Computed values

| crystal | symmetry | method | static relative permittivity supplied to AMSET | ħω_po [meV] |
|---|---|---|---|---|
| La2N2S | No. 15 | phonons at Γ and the response to a field (r2SCAN+rVV10) | 24.6 | 42 |